Calculated properties

InCu5 in C2/m, No. 12, biaxial ε_∥ = -3%, (001) plane | PET-OMat-S (machine-learned potential) | V/N: 13.0 Å3/atom
GaInAt6 in C2, No. 5 | PET-MAD-S 1.6+D3(BJ) (machine-learned potential) | V/N: 38.8 Å3/atom
hexagonal CdSe, 2 GPa | PBEsol | incompressibility: 61 GPa [lab value: CdSe (P63mc) at ambient pressure: bulk modulus 55 GPa]
GaAl2As2Sb in I-4m2 | RS-DDH | theoretical lowest direct bandgap: 1.475 eV